TmOsB2 [Pnma] by DFT (r2SCAN) -> states at the Fermi level per eV per atom of its element (Tm 5d) 0.22, states at the Fermi level per eV per atom of its element (Os 5d) 0.73, states at the Fermi level per eV per atom of its element (B 2p) 0.18